Crystal & System & Theory & Remark & Result \\
\hline
otherwise H-covered Si(001)-2×1 & reaction Si3H8(g) → SiH(SiH3)2* + H* (dissociative adsorption) at the two atoms of one dimer (bare Si and bare Si), 2.36 nm² cell & transition-state theory on HSE06-D3(BJ)//r²SCAN+rVV10 with a ωB97M-V cluster correction & r2SCAN+rVV10 missed its lab check on barriers & common logarithm of the barrier-crossing frequency per free site, in s⁻¹, from the gas at 1 Torr and 400 °C 2.9; common logarithm of the barrier-crossing frequency per free site, in s⁻¹, from the gas at 1 Torr and 600 °C 2.5; common logarithm of the barrier-crossing frequency per free site, in s⁻¹, from the gas at 1 Torr and 800 °C 2.2; common logarithm of the barrier-crossing frequency per free site, in s⁻¹, from the gas at 1 Torr and 1000 °C 2.1; log10 of the rate constant in s⁻¹ from the adsorbed state at 400 °C 10.2; log10 of the rate constant in s⁻¹ from the adsorbed state at 600 °C 10.8 \\
(2×1) Si₀.₅Ge₀.₅(100) with one chlorine atom chemisorbed on each atom of the surface dimers & etch step (*Ge)2(*SiCl)GeCl + HCl(g) → (*Ge)(*SiCl)GeCl2 + *GeH (HCl breaking the Ge-Ge back bond), Ge site, nearest neighbors before the step: Cl 2.16 Å, Ge 2.44 Å, Ge 2.45 Å, Si 2.47 Å, bond broken: 2.45 Å, cell area: 1.22 nm² & transition-state theory on rev-vdW-DF2//r²SCAN+rVV10 & r2SCAN+rVV10 missed its lab check on barriers; a lower path may exist; one random arrangement of the alloy & log10 of the elementary-step rate per free surface site in s⁻¹ from the gas at p = 1 Torr and T = 25 °C -20.1; log10 of the elementary-step rate per free surface site in s⁻¹ from the gas at p = 1 Torr and T = 250 °C -10.3; log10 of the elementary-step rate per free surface site in s⁻¹ from the gas at p = 1 Torr and T = 600 °C -4.9; log10 of the rate constant in s⁻¹ for reaction from the adsorbed state at 25 °C -13.7 \\
a-SiO₂ surface, OH coverage 4.1 nm⁻² & etch step (*O)2SiF2 + HF(g) → (*O)SiF3 + *OH (HF breaking the Si-O back bond), initial Si site coordination: 2 F at 1.58/1.58 Å + 2 O at 1.59/1.61 Å, A_cell = 1.45 nm² & transition-state theory on ωB97M-V//r²SCAN+rVV10 & r2SCAN+rVV10 missed its lab check on barriers; one patch of a glass that a learned potential made; one site of one small amorphous model; the surface is metastable, as it has a lower form & log10 of the gas-surface reaction rate per open site in s⁻¹ at 1 Torr and 25 °C, gas phase as the initial state -6.7; log10 of the gas-surface reaction rate per open site in s⁻¹ at 1 Torr and 250 °C, gas phase as the initial state -2.8; log10 of the gas-surface reaction rate per open site in s⁻¹ at 1 Torr and 600 °C, gas phase as the initial state -0.7; log10 of the rate constant (s⁻¹) from the adsorbed state at 25 °C -1.0; log10 of the rate constant (s⁻¹) from the adsorbed state at 250 °C 4.8 \\
biaxially strained (+1.5%) clean Ge(001)-(2×1) & reaction SiHCl3(g) → SiHCl2* + Cl* (dissociative adsorption; the two halves go to facing atoms of two dimer rows) at whichever two nearby dimer atoms give the lowest path (bare Ge and bare Ge), 2.64 nm² simulation cell & transition-state theory on HSE06-D3(BJ)//r²SCAN+rVV10 & r2SCAN+rVV10 missed its lab check on barriers & common logarithm of the barrier-crossing frequency per free site, in s⁻¹, from the gas at 1 Torr and 500 °C 4.5; log10 of the rate constant in s⁻¹ from the adsorbed state at 300 °C 11.4; log10 of the rate constant in s⁻¹ from the adsorbed state at 400 °C 11.4; log10 of the rate constant in s⁻¹ from the adsorbed state at 500 °C 11.5 \\